Crystal, Symmetry, System, Theory, Calculated widest band gap in the vicinity of the Fermi level [eV], Calculated ε(lowest unoccupied) − ε(highest occupied) [eV]
Zn5STe4, Cm, "P substituting for Te (site 2 of 2), 1 in 12", r2SCAN+rVV10, 1.466, 0.000